Computed values

ordered Zr0.25Ti0.75O2 (0 1 0) surface (Cmmm), 10.0 Å thin film
functional: r2SCAN+rVV10
ionization potential: 7.4 eV

Hf3Ge2 (P4/mbm), neutral Ge vacancy, 40-atom cell
functional: DFT (r2SCAN)
mean outward shift of the defect site's first shell of neighbours: -0.012 Å
largest shift of a host atom: 0.098 Å

Pd3Co4 (C2/m)
functional: EAM (force field)
shear modulus (Hill average): 54.72 GPa
Young's modulus (Hill average): 149.5 GPa
Poisson's ratio (Hill average): 0.366

MoGeSi (1 1 0) surface (I4mm), 9.3 Å thin film
functional: PBEsol+SOC
work function: 4.3 eV

ZrBaTe6 (Amm2), freestanding sheet, 1-layer
functional: MACE-MPA-0 (machine-learned potential)
remark: doubtful: it includes the strain energy of another functional's geometry
formation energy: -0.7 eV per atom

Zr4C3N (Pm-3m)
functional: DFT (r2SCAN)
shear modulus (Hill average): 184.6 GPa
Young's modulus (Hill average): 441.0 GPa
energy of mixing from ZrN and ZrC in the Fm-3m structure: -46.02 meV/atom
Poisson's ratio (Hill average): 0.195
longitudinal speed of sound in a polycrystal: 8.509 km/s
transverse speed of sound in a polycrystal: 5.240 km/s

ordered TaSn2S5Te0.5Se0.5, freestanding sheet
functional: DFT (r2SCAN)
remark: doubtful
work function: 5.6 eV

BiNaS2 (11-20) surface (R-3m), 4.0 Å thin film
functional: PBE+D3(BJ)
ionization potential: 4.8 eV

InSbTe3 (R3m), freestanding sheet, 1-layer
functional: DFT (LDA)
remark: doubtful
ionization potential: 4.9 eV

InAg4Y (F-43m), V_In^{0} defect, 24-atom host supercell, chemical potentials taken from the elemental phases
functional: PW91
remark: doubtful: it includes the strain energy of another functional's geometry
formation energy: 1.9 eV

HfTiC2 (R-3m), neutral Hf-on-Ti antisite, 28-atom cell
functional: DFT-PBEsol
density of states within about 0.4 eV of the Fermi level: 0.160 states/eV per atom

SnTiSr2O6 (1 0 0) surface (I4/m), 5.6 Å thin film
functional: DFT-PBEsol
calculated smallest direct gap: 3.139 eV

ordered ZnS0.5Se0.5 (11-20) surface (R3m), 5.8 Å thin film
functional: DFT-PBEsol
surface energy: 0.5 J/m²

InAlO3 (R32), Mo substituting for In, 1 in 8
functional: DFT-PBEsol
remark: doubtful
largest spin moment on one atom: 2.360 μB

HfBa2O4 (I4/mmm)
functional: DFT-PBEsol
remark: doubtful: it includes the strain energy of another functional's geometry
formation energy: -3.3 eV per atom

tetrataenite (FeNi), (1 1 0)-oriented surface, 8.7 Å thin film
functional: MACE-MPA-0 (machine-learned potential)
surface energy: 2.6 J/m²